Computed values

Ru2Si (space group Pnma) was studied in r2SCAN (remark: not checked against measurements), where its Schottky defect formation energy per formula unit (defects far apart) equals 5.77 eV, its antisite pair formation energy (defects far apart) equals 2.12 eV, its Ru Frenkel pair formation energy (defects far apart) equals 5.75 eV and its Si Frenkel pair formation energy (defects far apart) equals 5.77 eV.

Within r2SCAN, cubic Ni3Si (space group Pm-3m, #221) (remark: not checked against measurements; uses lower magnetic states in which it wasn't relaxed) is found to have a Schottky defect formation energy per formula unit (defects far apart) of 6.44 eV, an antisite pair formation energy (defects far apart) of 1.99 eV, a Ni Frenkel pair formation energy (defects far apart) of 5.07 eV and a Si Frenkel pair formation energy (defects far apart) of 6.34 eV.